| Compound | Theory | Surface free energy [J/m2] | Threshold chemical potential for clearing [eV] | Distance to the nearest phase boundary [eV] | Energy of the segregated relative to the unsegregated state [eV] |
|---|---|---|---|---|---|
| Ge in Si(001) at −4% strain under Sb at Δμ = −0.04 eV | r2SCAN | 0.399 | -0.942 | 0.90 | -0.0548 |